Calculated properties

With PBEsol, we obtain for TaAsP (C2/m) a shortest nearest-neighbor distance of 2.387 Å.
Calculations on ordered PbSe0.8Te0.2 (C2/m) with PBEsol yield a shortest nearest-neighbor distance of 3.024 Å.
Calculations on SnHfO4 (P21/m) with PBEsol yield a shortest nearest-neighbor distance of 2.015 Å.
Calculations on MoTi (P21/m) with PBE yield a shortest nearest-neighbor distance of 2.665 Å.
With PBE, we obtain for ScB2N3 (C2/m) a shortest nearest-neighbor distance of 1.438 Å.
With LDA, we obtain for TaLi2SbN4 (C2/m) a shortest nearest-neighbor distance of 2.080 Å.